First-principles data

δ-molybdenum mononitride(30-31) slab in P6_3mc | r2SCAN | surface energy: 2.5 J/m2
La3Zn4Ga4(001) slab in Immm | r2SCAN | surface energy: 1.1 J/m2
BaC2O2N4·3H2O(010) slab in Pnma | r2SCAN+rVV10 (remark: perhaps lowered by a distortion) | surface energy: 0.3 J/m2
Ag2ZnSnTe3S in Cm, (110) surface | r2SCAN+rVV10 (remark: perhaps lowered by a distortion) | surface energy: 0.4 J/m2
Hf3GaN in Cmcm, (010) surface | r2SCAN | surface energy: 2.2 J/m2
Mn2In2Ge(11-2) slab in P-3m1 | r2SCAN | surface energy: 0.8 J/m2
La3Pd4Zn4 in Immm, (121) surface | r2SCAN | surface energy: 1.0 J/m2
Ag8Ga7AlO16(100) slab in P1 | r2SCAN | surface energy: 1.0 J/m2
RaNb2O6 in P21/c, (10-2) surface | r2SCAN | surface energy: 0.9 J/m2
Ho3CrO6(21-31) slab in R-3 | r2SCAN+U | surface energy: 1.5 J/m2
YTl2(100) slab in Cmmm | r2SCAN | surface energy: 0.8 J/m2
nickel digermanide(201) slab in Cmce, nonmagnetic calculation | RPBE | surface energy: 0.6 J/m2
LuAuGe(10-13) slab in P6_3mc | r2SCAN | surface energy: 1.3 J/m2
SmNi3Zn9(011) slab in C2/m, nonmagnetic calculation | r2SCAN | surface energy: 1.4 J/m2
La3AlS6(110) slab in Cmc2_1 | r2SCAN | surface energy: 0.6 J/m2
Cs2Zn3S4(123) slab in Ibam | r2SCAN | surface energy: 0.3 J/m2